According to LAK on r2SCAN geometries, crystalline Si₃Ge (P-4m2) with 7.5×10²⁰ cm⁻³ of Sb impurities at 6.25% Ge-site occupancy (long-range-ordered alloy, regularly spaced neutral dopants, constrained to the pristine r2SCAN cell, no SO coupling) (remark: the same calculation in HSE06 missed its lab check) has a calculated change in the band gap (undoped host with as many electrons in jellium) of 0.003 eV.
According to DFT-r2SCAN, GaAs (F-43m) with Be replacing 3.12% of the Ga atoms (6.9×10²⁰ cm⁻³) (periodic dopants in charge state q = 0, undoped lattice parameters from r2SCAN, w/o SOC) (remark: the same calculation in HSE06 missed its lab check) has a calculated change in the band gap (undoped host with as many holes in jellium) of 0.006 eV, a rise of the absorption edge (undoped host with as many holes in jellium) of 0.422 eV, an optical effective mass (undoped host with as many holes in jellium) of 0.411 m_e and a unscreened plasma energy (undoped host with as many holes in jellium) of 1.52 eV.
According to HSE06 on r2SCAN geometries, SiGe (F-43m) with Bi replacing 1.56% of the Ge atoms (3.7×10²⁰ cm⁻³) (long-range-ordered alloy, regularly spaced neutral dopants, constrained to the pristine r2SCAN cell, no SO coupling) (remark: this method missed its lab check) has a calculated change in the band gap (undoped host with as many electrons in jellium) of -0.015 eV, an optical effective mass (undoped host with as many electrons in jellium) of 0.324 m_e and a unscreened plasma energy (undoped host with as many electrons in jellium) of 1.25 eV.
According to LAK on r2SCAN geometries, GaAs (F-43m) with C replacing 3.7% of the As atoms (8.1×10²⁰ cm⁻³) (periodic dopants in charge state q = 0, undoped lattice parameters from r2SCAN, w/o SOC) (remark: the same calculation in HSE06 missed its lab check) has a calculated change in the band gap (undoped host with as many holes in jellium) of 0.000 eV, a rise of the absorption edge (undoped host with as many holes in jellium) of 0.453 eV, an optical effective mass (undoped host with as many holes in jellium) of 0.433 m_e and a unscreened plasma energy (undoped host with as many holes in jellium) of 1.61 eV.
At the DFT-r2SCAN level, crystalline Si₃Ge (P-4m2) with 2.5×10²⁰ cm⁻³ of Al impurities at 2.08% Ge-site occupancy (long-range-ordered alloy, regularly spaced neutral dopants, constrained to the pristine r2SCAN cell, no SO coupling) (remark: the same calculation in HSE06 missed its lab check) shows a calculated change in the band gap (undoped host with as many holes in jellium) of 0.005 eV, an optical effective mass (undoped host with as many holes in jellium) of 0.317 m_e and a unscreened plasma energy (undoped host with as many holes in jellium) of 1.04 eV.
According to DFT-r2SCAN, P6_3mc GaN with a substitutional Mg_Ga concentration of 9.2×10²⁰ cm⁻³ (2.08% of Ga sites) (periodic dopants in charge state q = 0, undoped lattice parameters from r2SCAN, w/o SOC) (remark: the same calculation in HSE06 missed its lab check) has a calculated change in the band gap (undoped host with as many holes in jellium) of 0.022 eV, a rise of the absorption edge (undoped host with as many holes in jellium) of 0.250 eV, an optical effective mass (undoped host with as many holes in jellium) of 1.46 m_e and a unscreened plasma energy (undoped host with as many holes in jellium) of 0.929 eV.
At the LAK on r2SCAN geometries level, hexagonal SiC (4H, P6₃mc) containing 7.6×10²⁰ As atoms/cm³ in place of 1.56% of the C atoms (uncharged dopants in a regular array, each on a hexagonal site next to 4 silicon atoms, r2SCAN lattice as before doping, 3m symmetry at the dopant, SOC ignored) (remark: the same calculation in HSE06 missed its lab check; another form is close in energy, and other methods may prefer it) shows a calculated change in the band gap (undoped host with as many electrons in jellium) of -0.019 eV, an optical effective mass (undoped host with as many electrons in jellium) of 0.432 m_e and a unscreened plasma energy (undoped host with as many electrons in jellium) of 1.55 eV.
According to LAK on r2SCAN geometries, In2O3 (Ia-3) with Nb on 6.25% of the In sites (1.9×10²¹ cm⁻³) (periodic array of neutral dopants, site beside 6 O, at the undoped r2SCAN lattice, site symmetry 2, no spin-orbit coupling) (remark: the same calculation in HSE06 missed its lab check; another form is close in energy, and other methods may prefer it) has a calculated change in the band gap (undoped host with as many electrons in jellium) of -0.014 eV, a rise of the absorption edge (undoped host with as many electrons in jellium) of 1.671 eV, an optical effective mass (undoped host with as many electrons in jellium) of 0.462 m_e and a unscreened plasma energy (undoped host with as many electrons in jellium) of 2.39 eV.
At the DFT-r2SCAN level, crystalline InGaZnO₄ (R3m) at a substitutional Sn doping level of 3.1×10²¹/cm³ (In-site fraction 25%) (gallium and zinc occupying different crystal layers, neutral dopant superlattice, r2SCAN cell parameters of the undoped host, SOC excluded) (remark: the same calculation in HSE06 missed its lab check) shows a calculated change in the band gap (undoped host with as many electrons in jellium) of -0.003 eV, a rise of the absorption edge (undoped host with as many electrons in jellium) of 1.999 eV, an optical effective mass (undoped host with as many electrons in jellium) of 0.656 m_e and a unscreened plasma energy (undoped host with as many electrons in jellium) of 2.54 eV.
According to LAK on r2SCAN geometries, Si3Ge (P-4m2) with In on 12.5% of the Ge sites (1.5×10²¹ cm⁻³) (ordered alloy, periodic array of neutral dopants, at the undoped r2SCAN lattice, no spin-orbit coupling) (remark: the same calculation in HSE06 missed its lab check) has a calculated change in the band gap (undoped host with as many holes in jellium) of 0.030 eV, an optical effective mass (undoped host with as many holes in jellium) of 0.391 m_e and a unscreened plasma energy (undoped host with as many holes in jellium) of 2.31 eV.
At the DFT-r2SCAN level, silicon (space group Fd-3m) substitutionally doped with arsenic to 3.9×10²⁰ atoms/cm³ (0.781 atomic percent) (periodic dopants in charge state q = 0, undoped lattice parameters from r2SCAN, w/o SOC) (remark: the same calculation in HSE06 missed its lab check) shows a calculated change in the band gap (undoped host with as many electrons in jellium) of -0.004 eV, an optical effective mass (undoped host with as many electrons in jellium) of 0.337 m_e and a unscreened plasma energy (undoped host with as many electrons in jellium) of 1.26 eV.
At the HSE06 on r2SCAN geometries level, germanium (space group Fd-3m) substitutionally doped with aluminum to 8.1×10²⁰ atoms/cm³ (1.85 atomic percent) (periodically doped with neutral impurities, r2SCAN cell parameters from before doping, excluding SOC, CB edge read at the L point) (remark: this method missed its lab check; the band edge that is followed isn't the host's outermost in this method) shows a calculated change in the band gap (undoped host with as many holes in jellium) of -0.022 eV.
At the DFT-r2SCAN level, GaAs (F-43m) with Cd on 3.12% of the Ga sites (6.9×10²⁰ cm⁻³) (periodic array of neutral dopants, at the undoped r2SCAN lattice, no spin-orbit coupling) (remark: the same calculation in HSE06 missed its lab check) shows a calculated change in the band gap (undoped host with as many holes in jellium) of 0.006 eV, a rise of the absorption edge (undoped host with as many holes in jellium) of 0.422 eV, an optical effective mass (undoped host with as many holes in jellium) of 0.411 m_e and a unscreened plasma energy (undoped host with as many holes in jellium) of 1.52 eV.